Calculated properties

According to DFT (r2SCAN), AsO<sub>6</sub>SrV [P-31c] has a principal component of the electric field gradient at the strontium site of -5.05 ×10²¹ V/m², a η of the EFG at Sr of 0.00, a Sr quadrupolar coupling constant C<sub>Q</sub> (absolute value) of 37.3 MHz, a highest NQR transition frequency for Sr of 6.21 MHz, a principal component of the electric field gradient at the vanadium site of 1.04 ×10²¹ V/m² and a η of the EFG at V of 0.00.
At the DFT (r2SCAN) level, Nb<sub>4</sub>Ta<sub>2</sub>W [P-1] shows a principal component of the electric field gradient at the tantalum site of -3.88 ×10²¹ V/m², a η of the EFG at Ta of 0.91, a Ta quadrupolar coupling constant C<sub>Q</sub> (absolute value) of 298 MHz, a highest NQR transition frequency for Ta of 58.1 MHz, a principal component of the electric field gradient at the tungsten site of -5.74 ×10²¹ V/m² and a η of the EFG at W of 0.94.
At the DFT (r2SCAN) level, Ba2Mg4In3Ga [P-4m2] shows an ε<sub>1</sub> at 633 nm of -2.0 and an imaginary part of the dielectric constant at a wavelength of 633 nm of 14.
At the DFT (r2SCAN) level, Ac<sub>2</sub>LuO<sub>7</sub>Sb [Imma] shows a Sb quadrupolar coupling constant C<sub>Q</sub> (absolute value) of 165 MHz and a highest NQR transition frequency for Sb of 49.1 MHz.
At the r²SCAN+rVV10 level, C<sub>4</sub>H<sub>11</sub>NO<sub>2</sub> [P2<sub>1</sub>/c] shows a G-modulus of 6.1 GPa, a Young's modulus of 16.0 GPa, a Poisson's ratio of 0.32, a calculated density of 1.31 g/cm³, an inverse volume compressibility of 13.2 GPa and a Ranganathan–Ostoja-Starzewski anisotropy index of 0.74.
According to DFT (r2SCAN), Au<sub>2</sub>GaPd<sub>5</sub> [I4/mmm] has a density of states at the Fermi energy of 0.75 per eV per atom.
According to DFT (r2SCAN), MnScZr<sub>2</sub> [I4/mmm] has a V/N of 21.3 Å³/atom.
At the DFT (r2SCAN) level, GaIn<sub>5</sub> [Cmmm] shows a principal component of the electric field gradient at the gallium site of 4.31 ×10²¹ V/m², a η of the EFG at Ga of 0.12, a Ga quadrupolar coupling constant C<sub>Q</sub> (absolute value) of 17.8 MHz and a highest NQR transition frequency for Ga of 8.94 MHz.
According to DFT (r2SCAN), Y3Mg3PdGe2 [P-62m] has a V/N of 21.8 Å³/atom.
At the DFT (r2SCAN) level, SrCaZrTiO6 [F-43m] shows a formation energy from the elements of -3.44 eV per atom.
At the r²SCAN+rVV10 level, Au<sub>2</sub>Bi<sub>2</sub>Cs<sub>3</sub>Rb [Pm] shows an electron effective mass m<sub>n</sub>* (density of states) of 0.30 m0, an effective density of states in the conduction band at room temperature of 4.1e+18 cm⁻³, a splitting between the lowest and second-lowest conduction bands of 0.29 eV, a hole mass of 1.7 m0, a m<sub>h</sub>* (DOS) of 1.8 m0 and an effective valence band density of states (300 K) of 5.8e+19 cm⁻³.
At the DFT (r2SCAN) level, Fe3Pd2Pt [Cmmm] shows a fractional change in magnetic moment per fractional change in volume of 0.34 and an inverse volume compressibility of 191 GPa.
According to hybrid DFT (HSE06), AgAsHg<sub>2</sub>O<sub>4</sub> [Pbam] has a theoretical VBM–CBM gap of 1.87 eV.
According to DFT (r2SCAN), Ir<sub>3</sub>Se<sub>2</sub>Te<sub>4</sub> [C2/m] has an Ir-5d N(E<sub>F</sub>) per eV per Ir atom of 0.19, a Te-5s N(E<sub>F</sub>) per eV per Te atom of 0.021, a Te-5p N(E<sub>F</sub>) per eV per Te atom of 0.18 and a Se-4p N(E<sub>F</sub>) per eV per Se atom of 0.14.
According to r²SCAN+U, K<sub>3</sub>NaO<sub>9</sub>Pu<sub>2</sub> [P-3m1] has a V/N of 15.3 Å³/atom.
At the DFT (r2SCAN) level, AlCu<sub>5</sub>Pd<sub>4</sub> [P-1] shows a theoretical VBM–CBM gap of 0.00 eV.
At the DFT (r2SCAN) level, Al<sub>2</sub>MgPt<sub>9</sub> [P4/mmm] shows a bare Drude plasma energy of 5.03 eV, a minimum Drude plasma frequency over polarization directions of 4.59 eV, a position of the lowest plasmon resonance of 20.17 eV, an α<sub>s</sub> (opaque sample) of 38 %, a fraction of daylight transmitted by a 10-nm-thick film of 12 % and a hyperbolic window width of 0.00 eV.
At the r²SCAN+U level, Sr2YCu2CoO7 [Ima2] shows an elastic constant C<sub>11</sub> of 191 GPa, an elastic constant C<sub>12</sub> of 75.6 GPa, an elastic constant C<sub>13</sub> of 70.3 GPa, an elastic constant C<sub>22</sub> of 243 GPa, an elastic constant C<sub>23</sub> of 89.6 GPa and an elastic constant C<sub>33</sub> of 261 GPa.
At the DFT (r2SCAN) level, RuSc<sub>3</sub>Si<sub>3</sub> [C2/m] shows a K<sub>0</sub> of 122 GPa.
At the DFT (r2SCAN) level, CCo<sub>2</sub>GeTh [Cmcm] shows a Co quadrupolar coupling constant C<sub>Q</sub> (absolute value) of 25.0 MHz, a highest NQR transition frequency for Co of 5.30 MHz, a principal component of the electric field gradient at the germanium site of -3.37 ×10²¹ V/m², a η of the EFG at Ge of 0.69, a Ge quadrupolar coupling constant C<sub>Q</sub> (absolute value) of 16.0 MHz and a highest NQR transition frequency for Ge of 2.56 MHz.
At the DFT (r2SCAN) level, O<sub>6</sub>PtPuZn [P-31c] shows a Pt–O nearest-neighbor distance of 2.01 Å, a Pu–O nearest-neighbor distance of 2.08 Å and a Zn–O nearest-neighbor distance of 2.12 Å.
At the DFT (r2SCAN) level, B<sub>2</sub>Fe<sub>5</sub>MnMo<sub>2</sub> [P4/mbm] shows an average Bader charge of Mo of 0.64 e, an average Bader charge of Mn of 0.25 e, an average Bader charge of Fe of 0.00 e and an average Bader charge of B of -0.76 e.
According to r²SCAN+U, O<sub>7</sub>P<sub>2</sub>VZn [P-1] has a Pugh's ductility index (B/G) of 2.18, a longitudinal speed of sound of 7.25 km s⁻¹, a transverse sound velocity of 3.87 km s⁻¹, an average sound speed v<sub>avg</sub> of 4.32 km s⁻¹, a Debye temperature (Θ<sub>D</sub>) of 577 K and a minimum lattice thermal conductivity κ<sub>min</sub> of 1.7 W m-1 K-1.
At the DFT (r2SCAN) level, Cs<sub>3</sub>H<sub>8</sub>Hg<sub>2</sub>Na [P-3m1] shows a Hg–H nearest-neighbor distance of 1.74 Å, a Na–H nearest-neighbor distance of 2.44 Å and a Cs–H nearest-neighbor distance of 3.03 Å.